Simulation summary

o-HfO₂ in Pca2₁, No. 29, tantalum–aluminum complex (Ta_Hf–Al_Hf), charge +1, spin 1/2, about C1 symmetry, nucleus: O with 1 Al at 1.96 Å and 2 Hf at 2.04 to 2.17 Å, 2.4 Å from the atom with the most spin by DFT-HSE06 (remark: the electron may be partly the host's own) → smallest-magnitude principal value of the ¹⁷O hyperfine tensor -4.12 MHz, principal component of A(¹⁷O) with the second-largest magnitude -4.65 MHz, largest-magnitude principal value of the ¹⁷O hyperfine tensor -80.2 MHz, core-polarization contribution to the ¹⁷O isotropic hyperfine coupling constant 21.3 MHz
m-ZrO₂, fluorine–calcium complex (F_O–Ca_Zr), charge 0, spin 1/2, on the O site with 3 Zr at a mean 2.09 Å, about C1 symmetry, nucleus: O with 1 O at 2.13 Å and 4 Zr at 2.22 to 2.35 Å, 2.13 Å from the atom with the most spin by DFT-HSE06 (remark: this charge is never the stable one) → smallest-magnitude principal value of the ¹⁷O hyperfine tensor -9.55 MHz, principal component of A(¹⁷O) with the second-largest magnitude -10.2 MHz, largest-magnitude principal value of the ¹⁷O hyperfine tensor -185 MHz, core-polarization contribution to the ¹⁷O isotropic hyperfine coupling constant 50.1 MHz